Computed values

Ti2ZrBa3O9 (Pmm2) (-2.4% uniaxial strain along [010], other dimensions held) was studied in rigid-ion Morse (force field) (remark: doubtful), where its total energy per atom referenced to zero strain equals 7.489 meV/atom and its σ (uniaxial, tension positive) equals -7.716 GPa.
SnZnSc2O6 (P-6m2) was studied in RPBE, where its mh* (harmonic average over directions) equals 4.481 m₀.
Within DFT-PBE, In2SrBaO5 (Cc) (+1% uniaxial strain along [100]) is found to have a first-shell In bond distance (max.) of 2.379 Å and an average strain perpendicular to the loading direction of -0.334 %.
Within DFT-PBEsol, VTaN (P4/nmm) (remark: doubtful: it includes the strain energy of another functional's geometry) is found to have a ΔHf of -1.0 eV per atom.
CoRu3 (Pmm2) (on the lattice of Ru3Rh) was studied in WC, where its electronic density of states near the Fermi level (within about 0.2 eV) equals 1.098 states/eV per atom, its mean Fermi velocity ⟨vF⟩ equals 3.655 10⁵ m/s, its spin polarization near the Fermi level equals -0.04 % and its maximum spin magnetic moment on a single atom equals 0.714 μ_B.
Within WC, In2ScN3 (P3m1) is found to have an average electron effective mass of 0.13 m₀.
Within CHGNet 0.3.0 (machine-learned potential), YScAl2O6 (P-3m1) (+1.2% biaxial strain in the (10-10) plane) is found to have a total energy per atom referenced to zero strain of 2.244 meV/atom and a mean biaxial stress (tension positive) of 2.662 GPa.
Within DFT-PBE, ordered ZnS0.5Se0.5 (P3m1) (-4.5% biaxial strain in the (0001) plane, other dimensions held) is found to have a mh* (harmonic average over directions) of 0.333 m₀, a total energy per atom referenced to zero strain of 46.81 meV/atom and a mean biaxial stress (tension positive) of -8.149 GPa.